First-principles data

tetragonal intermetallic TaTi5Fe2 (space group P-4m2, no. 115)
functional: DFT (PBEsol)
remark: doubtful: the cell and its end members may not have kept one structure
energy of mixing ΔE_mix (reference states: Ta3Fe and Ti3Fe, both in space group Pm-3n): -7.174 meV/atom